Computed values

crystal & symmetry & system & theory & remark & formation energy [eV] \\
\hline
Ru-Ir compound RuIr3 & C2/m, No. 12 & neutral vacant ruthenium site, supercell size: 32 atoms, chemical potential limit: Ir-rich & DFT-PBEsol & - & 1.91 \\
barium yttrium niobium oxide Ba3YNb2O9 & P-3m1, No. 164 & neutral native niobium interstitial, 30-atom supercell, referenced to the pure elements & PET-OMAD-S (machine-learned potential) & - & 5.94 \\
La-Cu-Ga compound La2Cu3Ga & Fmmm, No. 69 & neutral lanthanum on the gallium site, 36-atom supercell, referenced to the pure elements & DFT (r2SCAN) & - & 2.00 \\
Hg2Zn2STe3 & Cm, No. 8 & neutral vacant zinc site (next to 4 Te), 32-atom supercell, referenced to the pure elements & optB88-vdW & doubtful: it includes the strain energy of another functional's geometry & 1.46 \\
calcium zirconium nitride CaZrN2 & R-3m, No. 166 & neutral hydrogen interstitial defect, 28-atom supercell, referenced to the pure elements & hybrid DFT (HSE06) & doubtful: it includes the strain energy of another functional's geometry & 0.99 \\
Co-Zn-Sn compound Co2ZnSn4 & R-3m, No. 166 & neutral zinc on the tin site (9-fold site), 28-atom supercell, referenced to the pure elements & MACE-MPA-0 (machine-learned potential) & - & 0.47 \\
RuFe2Ga & F-43m & neutral Ru vacancy, 32-atom cell, from the pure elements & AM05 & doubtful: it includes the strain energy of another functional's geometry & 1.23 \\
magnesium rhodium palladium boride MgRh2PdB & P4/mmm, No. 123 & neutral boron on the palladium site, 30-atom supercell, referenced to the pure elements & DFT (r2SCAN) & - & 0.23 \\
rubidium magnesium manganese fluoride Rb2MgMnF6 & P4/mmm, No. 123 & neutral native manganese interstitial, 30-atom supercell, referenced to the pure elements & r²SCAN+rVV10 & not the ground state & 6.58 \\
Na2S2O7 & P-1, No. 2 & neutral vacant oxygen site (site 2 of 7), 44-atom supercell, referenced to the pure elements & DFT-PBEsol & - & 2.51 \\
Mo2RuTe4 & P1 & neutral Te-on-Mo antisite (site 3 of 4), 28-atom cell, from the pure elements & hybrid DFT (HSE06) & doubtful: it includes the strain energy of another functional's geometry & 3.92 \\
Sn2GeSi & P6_3mc, No. 186 & neutral germanium on the silicon site, 32-atom supercell, referenced to the pure elements & revTPSS & doubtful: it includes the strain energy of another functional's geometry & -0.30 \\
Pt5S2Se3Te5 & P3m1, No. 156 & neutral vacant selenium site (site 2 of 3), 60-atom supercell, referenced to the pure elements & r²SCAN+SOC & doubtful: it includes the strain energy of another functional's geometry & 1.61 \\
Ti-Ta-Nb compound TiTaNb & P3m1, No. 156 & neutral vacant tantalum site, 27-atom supercell, referenced to the pure elements & DFT (r2SCAN) & - & 2.48 \\
strontium copper tin germanide Sr2Cu4SnGe3 & P-4m2, No. 115 & neutral vacant tin site, 40-atom supercell, referenced to the pure elements & DFT (r2SCAN) & - & 1.14 \\
In3Ga4P4As3 & R3m, No. 160 & neutral indium on the arsenic site (next to 1 Ga and 3 In), 42-atom supercell, referenced to the pure elements & DFT (LDA) & doubtful: it includes the strain energy of another functional's geometry & 1.85 \\
Sb2AsS2 & - & neutral sulfur on the antimony site (3-fold site) in a sheet, 30-atom supercell, referenced to the pure elements & MACE-MPA-0 (machine-learned potential) & - & 0.40 \\
Pb7SnSe8 & P-1 & neutral Pb vacancy (site 3 of 4), 32-atom cell, from the pure elements & DFT-PBEsol & doubtful & 1.54 \\
ScAuIn5 & P4/mmm & neutral In-on-Au antisite, 28-atom cell, from the pure elements & mBEEF & doubtful: it includes the strain energy of another functional's geometry & 1.62 \\
palladium telluride Pd2Te3 & R-3m, No. 166 & neutral palladium on the tellurium site (3-fold site), supercell size: 35 atoms, chemical potential limit: Pd-rich & hybrid DFT (HSE06) & doubtful: it includes the strain energy of another functional's geometry & -0.44 \\
zirconium titanium ruthenium nitride Zr2TiRuN4 & P2_1/m, No. 11 & neutral vacant nitrogen site (next to 3 Ti and 3 Zr), 32-atom supercell, referenced to the pure elements & hybrid DFT (HSE06) & doubtful: it includes the strain energy of another functional's geometry & 3.36 \\
T2-Ta5B2Si & - & neutral vacant tantalum site (9-fold site), 32-atom supercell, referenced to the pure elements & r²SCAN+SOC & doubtful: it includes the strain energy of another functional's geometry & 4.78 \\
magnesium lead tin sulfide MgPbSnS3 & P3m1, No. 156 & neutral vacant lead site, 24-atom supercell, referenced to the pure elements & DFT (r2SCAN) & - & 0.85 \\
zirconium niobium chromium carbide ZrNb4CrC6 & P2/m, No. 10 & neutral zirconium on the niobium site (site 2 of 2), 24-atom supercell, referenced to the pure elements & PET-OMat-S (machine-learned potential) & not the ground state & -0.60 \\
cesium rubidium platinum carbide CsRbPtC2 & P3m1, No. 156 & neutral vacant cesium site, 30-atom supercell, referenced to the pure elements & MACE-MPA-0 (machine-learned potential) & - & 1.05 \\
ruthenium copper oxide RuCuO4 & Pnc2, No. 30 & neutral vacant oxygen site (next to 2 Cu and 1 Ru), 24-atom supercell, referenced to the pure elements & DFT (r2SCAN) & - & 1.48 \\
Y4SbBi3 & P2/c, No. 13 & neutral vacant bismuth site (site 1 of 3), 32-atom supercell, referenced to the pure elements & hybrid DFT (HSE06) & doubtful: it includes the strain energy of another functional's geometry & 3.11 \\
Fe4PtNi3 & P4/mmm & neutral Fe vacancy, 32-atom cell, from the pure elements & DFT-PBEsol & - & 1.95 \\
titanium nickel silicide TiNiSi & P-62m, No. 189 & neutral vacant nickel site, 27-atom supercell, referenced to the pure elements & MACE-MPA-0 (machine-learned potential) & - & 2.19 \\
nickel selenide Ni2Se3 & R-3c, No. 167 & neutral vacant selenium site, supercell size: 30 atoms, chemical potential limit: Ni-rich & DFT-PBEsol & - & 0.88 \\
Sc3S4 & I4/mmm & neutral S vacancy (4-fold site), 35-atom cell, Sc-rich & DFT-PBEsol & - & 0.49 \\
Na-Li-La-Bi compound NaLi2LaBi2 & C2/m, No. 12 & neutral vacant sodium site, 24-atom supercell, referenced to the pure elements & SevenNet-l3i5 (machine-learned potential) & - & 0.69 \\